Simulation summary

[r2SCAN on HSE06 geometries] baddeleyite (ZrO₂), F_O, charge 0, spin 1/2, on the O site with 3 Zr at a mean 2.09 Å, about C1 symmetry, nucleus: Zr with 7 O at 2.07 to 2.29 Å, 3.32 Å from the atom with the most spin (remark: hardly checked against measurements for such a metal; much of the isotropic part may be the PAW potential's error; the isotropic part is numerically unsure by about 3 MHz; the orbital term is left out, and may be large; the isotropic part lacks core polarization; in a test radical the isotropic part was over 25% off the all-electron value): isotropic component of the ⁹¹Zr hyperfine tensor = 12.4 MHz